Simulation summary

[r2SCAN] tetragonal PbTiO3 (P4mm), Rh on Ti's site (remark: the spin is unsure): local moment on the Rh atom (charge 0, in its PAW sphere) = 0.54 μB